Computed values

At the LDA level, Li5NBr2 (Immm) (at 12 GPa) shows a lowest zone-center optical phonon frequency (negative if imaginary) of 103.6 cm-1, a relative permittivity ε_r (electronic contribution, averaged over directions) of 4.347 and a long-wavelength refractive index n_∞ averaged over polarisation directions of 2.085.